orthorhombic SrAg<sub>2</sub>GeS<sub>4</sub> (001) [I222] (d<sub>slab</sub> = 3.8 Å) was studied in DFT (r2SCAN), where its ionization energy equals 5.77 eV.